DFT results

With DFT-LDA, we obtain for a sheet of PbS (remark: doubtful) an ionization potential (IP) of 7.05 eV.
With WC, we obtain for the (0001) surface of Au1 Cu3 O2 [R-3m] (11.6 Å thick film) an ionization potential (IP) of 5.25 eV.